Computed values

At the PBE0@PBE level, a (010)-oriented surface of Mg2ZnO3 (space group Immm) (6.4 Å film) shows a valence band maximum below the vacuum level of 6.83 eV.